DFT results

Sc3Rh2Ga4 (space group C2/m, No. 12) by r2SCAN => electrons per atom (filled shells, Ga 4p) 2.3, band centre from the Fermi level (filled shells, Ga 4p) -2.82 eV
Ca3Mg5 (space group Cmmm, No. 65) by r2SCAN => absorption of a small sphere in water (400 to 700 nm) 29 μm²/μm³, absorption of a small sphere in water (700 to 1350 nm) 4.6 μm²/μm³
Sr2IrPd3Ge4 (space group P-4m2) by r2SCAN => electrons per atom (filled shells, Ge 4p) 3.0, band centre from the Fermi level (filled shells, Ge 4p) -3.32 eV
BaSr2SnO5 (space group Immm, No. 71) by r2SCAN => bulk modulus 109 GPa
BaCrSbO6 (space group P312, No. 149) by r²SCAN+U => electron mass (in the ab plane) 20 m_e, electron mass (along c) 13 m_e
AgZn3 (space group Pmm2) by r2SCAN => wavelength (dip in reflectance) 690 nm, reflectance (dip in reflectance) 61 %
AuScS2 (space group R3m) by HSE06 => theoretical band gap 1.5 eV
CaAg5Sn2 (space group Immm, No. 71) by r2SCAN => colour CIELAB (L*) 82, colour CIELAB (a*) 0.00, colour CIELAB (b*) 13, colour CIELAB (C*) 13
K2PaUSe4 (space group P2/m) by r²SCAN+rVV10 => mean Bader basin volume (K) 21.1 Å³, mean Bader basin volume (Pa) 22.7 Å³, mean Bader basin volume (U) 22.9 Å³, mean Bader basin volume (Se) 36.6 Å³
Sr2Cu4BiAs3 (space group P-4m2, No. 115) by r2SCAN => interband ε2 (0.5 eV) 45, interband ε2 (0.75 eV) 23, interband ε2 (1 eV) 13, interband ε2 (1.25 eV) 8.2, interband ε2 (1.5 eV) 5.5, interband ε2 (2 eV) 4.6
MnRuIr6 (space group P-6m2, No. 187) by r2SCAN => states at the Fermi level 0.84 per eV per atom
monetite (CaHPO4) (space group P1, No. 1) by r2SCAN => bulk modulus 80 GPa